Task: estimate the GFN1-xTB (tight binding) result for c-BN (biaxially strained by +2% in the (111) plane).
Answer: calculated band gap 9.16 eV
Experimentally, unstrained BN (cubic, F-43m) has a band gap of 6.0 eV.

Q: What does SevenNet-0+D3(BJ) (machine-learned potential) give for Ba2Zn2PAsO (Cm, #8)?
A: The lowest optical phonon at the zone centre (negative if imaginary) is -99.07 cm⁻¹.

Task: estimate the BLYP result for CdCoOS (P4/nmm, #129).
Answer: volume 17.1 Å³/atom

Q: What does DFT-r2SCAN give for IrCuZnGa (I-4m2, #119) (biaxially strained by +2.4% in the (001) plane)?
A: The strain normal to the (001) plane is -3.664 %.